gaseous RhHCl4 by PBE0-D3(BJ)//ωB97X-D3(BJ) (remark: the singlet is spin-contaminated, so the true gap may be twice this; a species has a lower, rearranged form) -> spin-state splitting (singlet minus triplet) 5.5 kJ/mol